Computed values

LDA run on ordered Ba0.5Sr0.5Cu2O2 [I-4m2, #119] finished: energy of mixing from BaCu2O2 and SrCu2O2 in the I41/amd structure = 9.223 meV/atom